First-principles data

SnIrTe₄ [C2/m, monoclinic] by r2SCAN+rVV10 → maximum ρλ over the transport axes 37.7 ×10⁻¹⁶ Ω m²
RuTaO4 [I41md] by r²SCAN → plasma energy 0.75 eV, Fermi velocity vF (rms) 1.72 ×10⁵ m/s, ρ0λ product 164 ×10⁻¹⁶ Ω m², lowest free-carrier plasma energy 0.38 eV, largest principal value of ωp 0.89 eV, best-axis ρλ 124 ×10⁻¹⁶ Ω m²
LaPd₂Ge₂ [P4/nmm, tetragonal] by r²SCAN → La 5d projected DOS at the Fermi level (states/eV per La atom) 0.75, La 4f projected DOS at the Fermi level (states/eV per La atom) 0.095, Pd 4d projected DOS at the Fermi level (states/eV per Pd atom) 0.31, Ge 4s projected DOS at the Fermi level (states/eV per Ge atom) 0.059, Ge 4p projected DOS at the Fermi level (states/eV per Ge atom) 0.49
PtTe₂I [C2/m, monoclinic] by r2SCAN+rVV10 → ε″ (interband, 3 eV) 11, ε″ (interband, 5 eV) 4.8